First-principles data

Calculations on a Pd_Si center in 4H-silicon carbide (on the hexagonal site of Si, net spin 1 μB at charge +1 and 2 μB at charge 0) with DFT (r2SCAN) (remark: such values missed their lab check) yield a lattice relaxation energy in charge state +1, starting from the relaxed structure of charge state 0 of 0.24 eV, a Huang–Rhys S of the final charge state +1 after a vertical transition at the geometry of charge state 0 of 3.7, an effective phonon energy ħΩ in charge state +1, along the +1/0 configuration coordinate of 51 meV, a lattice relaxation energy in charge state 0, starting from the relaxed structure of charge state +1 of 0.25 eV, a Huang–Rhys S of the final charge state 0 after a vertical transition at the geometry of charge state +1 of 3.7 and an effective phonon energy ħΩ in charge state 0, along the +1/0 configuration coordinate of 55 meV.
Calculations on Sb on Si's site next to interstitial Cl in diamond cubic Si (space group Fd-3m) (net spin 0 μB at charge +2 and 1 μB at charge +1) with DD-r2SCAN (remark: one charge is never the lowest (negative U); the pair isn't bound at some charges; from an extrapolated curve; such values missed their lab check) yield a lattice relaxation energy in charge state +1, starting from the relaxed structure of charge state +2 of 0.14 eV and a Huang–Rhys S of the final charge state +1 after a vertical transition at the geometry of charge state +2 of 8.4.
With hybrid DFT (HSE06), we obtain for a Ruᵢ center in baddeleyite-type hafnia (net spin 2 μB at charge +4 and 1 μB at charge +3) (remark: an unsure charge correction; such values missed their lab check) a lattice relaxation energy in charge state +4, starting from the relaxed structure of charge state +3 of 0.91 eV, a Huang–Rhys S of the final charge state +4 after a vertical transition at the geometry of charge state +3 of 22, an effective phonon energy ħΩ in charge state +4, along the +4/+3 configuration coordinate of 33 meV, a lattice relaxation energy in charge state +3, starting from the relaxed structure of charge state +4 of 0.97 eV, a Huang–Rhys S of the final charge state +3 after a vertical transition at the geometry of charge state +4 of 24 and an effective phonon energy ħΩ in charge state +3, along the +4/+3 configuration coordinate of 34 meV.
With DFT (r2SCAN), we obtain for a vacancy of N next to a vacancy of Si in beta-Si3N4 (space group P63/m) (on the N site with 3 Si neighbours at a mean 1.73 Å, net spin 3 μB at charge +2 and 2 μB at charge +1) (remark: the same atoms are lower as another defect; the spin is unsure; one charge would lose its carrier to a band; from an extrapolated curve; such values missed their lab check) a lattice relaxation energy in charge state +2, starting from the relaxed structure of charge state +1 of 0.53 eV and a Huang–Rhys S of the final charge state +2 after a vertical transition at the geometry of charge state +1 of 8.2.